First-principles data

Within rev-vdW-DF2, Mg<sub>2</sub>SeCl<sub>2</sub> (P-3m1, #164) (remark: doubtful) is found to have a hole eff. mass (directional harmonic avg.) of 0.501 m0.
Ca<sub>2</sub>AlTaO<sub>6</sub> (Fm-3m, #225) was studied in r2SCAN meta-GGA (remark: doubtful), where its hole eff. mass (directional harmonic avg.) equals 1.144 m0.